| formula | space group | functional | formation energy [eV per atom] | lab value |
|---|---|---|---|---|
| MoSiN2S | P3m1 | r²SCAN+rVV10 | -1.04 | - |
| NaCu2P | Cmcm | PBEsol | -0.23 | - |
| CsTiCl3 | P63/mmc | r²SCAN+rVV10 | -2.15 | formation enthalpy -245.7 kcal/mol |
| Zr6Os7Si5 | Pmm2 | PBE | -0.72 | - |
| HfOsSi | Pnma | r²SCAN | -0.90 | - |
| Ti3Ni7B2 | R-3m | r²SCAN | -0.40 | - |
| La2CoGeSb | P4/nmm | r²SCAN | -0.91 | - |
| K2PdTe2 | Immm | PBE | -0.81 | - |
| TiCrB2 | Amm2 | r²SCAN | -0.72 | - |
| Cs2RuH6Te | Imm2 | r²SCAN | -0.30 | - |
| CsZr2Se6 | Immm | PBEsol | -1.23 | - |
| BaCo2P2 | I4/mmm | r²SCAN | -0.86 | - |